Computed values

We ran HSE06 on Au₄CaP₂ (R-3m) and found that its formation energy per atom is -0.25 eV per atom. When ScCu4Zn (F-43m) is calculated with r2SCAN, the formation energy per atom is -0.24 eV per atom. When Na3Tl2InO6 (C2/m) is calculated with LDA (remark: doubtful: it includes the strain energy of another functional's geometry), the formation energy per atom is -1.57 eV per atom. We ran r2SCAN on AlNaSi (P-6m2) and found that its formation energy per atom is -0.03 eV per atom. We ran optB88-vdW on SnHfZr (P4/nmm) and found that its formation energy per atom is -0.40 eV per atom. When PtCuAl2 (Cmme) is calculated with r2SCAN+SOC, the formation energy per atom is -0.65 eV per atom. We ran PBEsol on HgIn₂Se₄ (mercury indium selenide) (P-42m) and found that its formation energy per atom is -0.44 eV per atom. When Ni₂TiLaGe₂ (P-3m1) is calculated with MS0, the formation energy per atom is -0.80 eV per atom. When Al4AsSb3 (Amm2) is calculated with LAK (remark: doubtful: it includes the strain energy of another functional's geometry), the formation energy per atom is -0.29 eV per atom. When GaSc₂Y₂N₅ (Immm) is calculated with HSE06, the formation energy per atom is -1.45 eV per atom. We ran r2SCAN on LiKO (F-43m) and found that its formation energy per atom is -1.15 eV per atom. When Pb8SSe3Te4 (R-3m) is calculated with rev-vdW-DF2, the formation energy per atom is -0.51 eV per atom. When Zr2MoS6 (C2/m) is calculated with HSE06 (remark: doubtful: it includes the strain energy of another functional's geometry), the formation energy per atom is -1.30 eV per atom. We ran PBEsol on Bi₂Ba₂O₂S₃ (C2/m) and found that its formation energy per atom is -1.59 eV per atom. When Ti₂NbZrSi₄ (Pm) is calculated with r2SCAN, the formation energy per atom is -0.78 eV per atom. We ran rev-vdW-DF2 on Sr3ZnAl3Si2 (P-62m) (remark: doubtful: it includes the strain energy of another functional's geometry) and found that its formation energy per atom is -0.32 eV per atom. When ordered Sn₀.₃₇₅Ge₀.₃₇₅Si₀.₂₅ (Pmm2) is calculated with PBEsol, the formation energy per atom is 0.10 eV per atom. When Hf2CP (P63/mmc) is calculated with LDA, the formation energy per atom is -1.20 eV per atom. We ran r2SCAN on NiYGe₂ (R-3m) and found that its formation energy per atom is -0.69 eV per atom. When HgZnCuBSe₄ (I-4) is calculated with r2SCAN, the formation energy per atom is -0.36 eV per atom. When ordered Mg₀.₅Zn₀.₅PbSe₂ (P-42m) is calculated with PET-OMat-S (machine-learned potential), the formation energy per atom is -0.62 eV per atom. We ran r2SCAN on Pd₂SrP₂ (I4/mmm) and found that its formation energy per atom is -0.91 eV per atom. We ran PET-OMAD-S (machine-learned potential) on Al5InAs6 (P-31m) and found that its formation energy per atom is -0.19 eV per atom. We ran MACE-MPA-0 (machine-learned potential) on Ca2Mg2SnGe (Imma) and found that its formation energy per atom is -0.54 eV per atom. We ran LDA on NaCaP (P-62m) and found that its formation energy per atom is -0.86 eV per atom. We ran PET-OMAD-S (machine-learned potential) on Ir₂LaB₂N (I4/mmm) and found that its formation energy per atom is -0.88 eV per atom. We ran PBEsol on Al3PO7 (R3m) and found that its formation energy per atom is -2.85 eV per atom. When MgSrBaAs₂ (Cm) is calculated with MACE-MPA-0 (machine-learned potential), the formation energy per atom is -1.03 eV per atom. We ran PBEsol on SnInCo₂Fe₈ (I4/mmm) and found that its formation energy per atom is 0.10 eV per atom. When MgCuRhSc (F-43m) is calculated with PBEsol, the formation energy per atom is -0.46 eV per atom. When SrAg2Se2 (I4/mmm) is calculated with r2SCAN, the formation energy per atom is -0.95 eV per atom. When AlAgMoTi (Pmmm) is calculated with PBEsol, the formation energy per atom is -0.16 eV per atom.